First-principles data

[r²SCAN+rVV10] clean GaN(11-20), reaction N2H4(g) → N2H3* + H* (dissociative adsorption; N2H3 goes to the Ga atom and H to the N atom) at two bonded surface atoms (bare Ga and bare N), 1.14 nm² cell: final length of the N-Ga bond formed in the reaction = 1.95 Å, final length of the H-N bond formed in the reaction = 1.02 Å
[r²SCAN+rVV10] clean Al0.25Ga0.75N(10-10), reaction NH3(g) → NH2* + H* (dissociative adsorption; NH2 goes to the Ga atom and H to the N atom) at two bonded surface atoms (bare Ga and bare N), 1.29 nm² cell (remark: one random arrangement of the alloy): N–Ga distance for the bond formed in the reaction, in the product = 1.85 Å, H–N distance for the bond formed in the reaction, in the product = 1.02 Å